According to r²SCAN, Ga2Zn2Ag3 (C2/m, monoclinic) has a resistivity times mean free path along worst axis of 12.5 ×10⁻¹⁶ Ω m².